Calculated properties

Formula, Space group, System, Functional, Total magnetic moment per cell [μB], Maximum site-projected spin moment [μB]
TlSnCl3, R3c, "Sn(Tl)^0 center, supercell size: 30 atoms", DFT (LDA), 1, 0.267
BaFe2P2O8, R-3, "Sb(P) center, 1 out of 8", DFT (r2SCAN), 32, 3.600